Crystal; Space group; System; Method; Remark; Result
MnFeSi2; P4/mmm; Zn substituting for Fe, 1 in 8; r²SCAN+rVV10; -; substitution energy 1.78 eV
InAl2N2As; Cm; neutral Al vacancy (site 1 of 4), 36-atom cell, from the pure elements; DFT-PBEsol; doubtful: a label or description may not fit the structure that was computed; ΔEf 2.39 eV
Ga₃In₂NiY₃; P6̄2m; -; DFT-PBEsol; -; V/N 20.6 A^3/atom
Ag₅Al₂; I4/mmm; -; SOGGA; doubtful: it includes the strain energy of another functional's geometry; enthalpy of formation -0.07 eV/atom